DFT results

Formula	Space group	Case	Method	Result
Hf₅AlRh₄	P4/mmm, No. 123	under 6 GPa pressure	r2SCAN	cell volume per atom 17 Å^3/atom
Cd₄SnSe₅	R3̄m, No. 166	-	MACE-MPA-0 (machine-learned potential)	incompressibility 54 GPa